{"formula": "cubic IrV₂", "sg": "Fd3̄m", "xc": "PBEsol", "formation energy [eV/atom]": -0.3}